[LDA] RuCo₃Si₈ (R-3m), at 8 GPa: calculated bandgap energy = 0.00 eV
[GW (G₀W₀@PBE)] ordered PbTe₀.₅S₀.₅ (R-3m), +3% biaxial strain in the (0001) plane, other dimensions held: calculated bandgap energy = 0.98 eV
[r²SCAN] Sc₄AlGaN₆ (C2), on the lattice of Sc4AlInN6: calculated bandgap energy = 1.19 eV
[LAK] B2 MnRh: calculated bandgap energy = 0.00 eV
[LDA] Ta₂NbPN₂ (Pm): calculated bandgap energy = 0.00 eV
[vdW-DF] Nb₅Te₄ (I4/m): calculated bandgap energy = 0.00 eV
[GGA-PBEsol] PdPt₃SiGe₃ (Pm), -0.5% biaxial strain in the (001) plane: calculated bandgap energy = 0.00 eV
[HSE03] stannite Cu₂ZnSnSe₄: calculated bandgap energy = 0.43 eV; vs measured: Cu2ZnSnSe4 (kesterite): band gap 1.0 eV (direct)